## bare W(110), surface W atom (bonded to 10 W, and to 2 C of the adsorbate; 0.1 Å below the adsorbate-free surface's top heavy atom) beside intact adsorbed hexafluorobutadiene, coverage 0.88 per nm²
r2SCAN on r2SCAN+rVV10 geometries results
remark: at best metastable, as a reacted form is lower
initial-state Bader charge of W (no core hole): 0.23 e
net Bader charge of the core-ionized tungsten atom, core-hole charge included: -0.37 e